1. interstitial Be in amorphous Ru80P20, relaxed from the largest voids, mean over sites: PBEsol on r²SCAN geometries (remark: not checked against measurements; a learned potential made the glass) E_sol (ref. bulk Be) -0.77 eV, solution energy at the saddle point of the lowest-barrier hop, relative to bulk Be 0.46 eV
2. 4H-SiC, substitutional Al on the C site (AlC), on the quasi-cubic site of C, net spin 2 μB at charge +3 and 1 μB at charge +2: DFT-r2SCAN (remark: the spin is unsure; the same atoms are lower as another defect; from an extrapolated curve; such barriers missed their lab check, and real ones can be far lower) classical electron-capture energy barrier from the crossing of the configuration-coordinate curves, initial charge +3 1.95 eV
3. BaSnO3 (Pm-3m), cubic perovskite structure, in tension along [100], other stresses relaxed: DFT-r2SCAN (remark: past the first instability in r2SCAN) E_strain at tensile strain ε = 7.5% 47.9 meV/atom, E_strain at tensile strain ε = 10% 78.7 meV/atom, E_strain at tensile strain ε = 12.5% 113.8 meV/atom, E_strain at tensile strain ε = 15% 151.9 meV/atom, E_strain at tensile strain ε = 17.5% 192.0 meV/atom, E_strain at tensile strain ε = 20% 233.2 meV/atom
4. OSG network (SiCOH) of composition Si22C22O33H66 with as many CH3 groups as silicon atoms, reaction Si-CH3 + HBr → Si-Br + CH4 of one molecule with one Si-CH3 bond, at one 1.85 Å bond picked for a low transition state, with the attacked Si bonded to 2 O and 2 C, and the leaving C to 3 H and 1 Si at angles of 111°, 111° and 113° to the bond, at the transition state: r²SCAN+rVV10 (remark: the glass is a bond-switching model) imaginary vibrational frequency with the remaining glass atoms frozen 127 cm^-1, distance between the attacked Si and the leaving C 2.31 Å, distance between the attacked Si and the Br of the molecule 3.01 Å, d(Br_molecule–H_transferred) 2.14 Å, C···H distance (leaving atom to transferred atom) 1.17 Å
5. Si vacancy with added 3 H near the interface of nitrided SiO2 on 4H-SiC(11-20), 2.2 Å into the 4H-SiC from interface 1: DFT-HSE06 (remark: one site in one model) spin-only total magnetic moment of the supercell, charge state 0 1 μ_B, max. Hirshfeld spin per atom (C, q = 0) 0.58 μ_B
6. F/AlN(0001) at θ = 0.75 F per surface Al, surface Al atom (bonded to 3 N, and to C of the adsorbate; 1.8 Å below the adsorbate-free surface's top heavy atom) beside reacted InMe3 (split into C2H6In (on Al and F) and CH3 (on Al)), coverage 1.00 per nm²: PBEsol ΔSCF on r²SCAN+rVV10 geometries (remark: its lab check passed, but had no case like this; the slab has an unscreened polarization field; the slab's own field lowers the top's lines by roughly 0.55 eV against the substrate's; other products may be lower) Al 2p3/2 core-level shift with respect to the substrate line 0.34 eV
7. rhombohedral Bi2Te3, Ru in an interstitial position (Ru_{i}): DFT-HSE06 (remark: a lower state may be missing; a charge may not be stable; this method missed its lab check on levels) zero-phonon line for hole capture in charge state +1 0.60 eV, relaxation energy for hole capture in charge state +1 0.14 eV, mean energy of the phonons coupled to hole capture by a centre of charge +1 12 meV, lower bound on the Huang–Rhys factor S for hole capture in charge state +1 11.3, classical NMP hole-capture barrier (initial charge state +1) 0.38 eV, E_em (radiative h⁺ capture, initial charge +1) 0.46 eV
8. layered hexagonal (held flat) AlN with Mg on 12.5% of the cation sites and Hf on 12.5% of the cation sites, with the dopants confined to every second basal plane, stress-free, Al36Mg6Hf6N48 cell: DFT-r2SCAN (remark: not checked against measurements) ΔE vs. wurtzite (B4) 149.3 meV per formula unit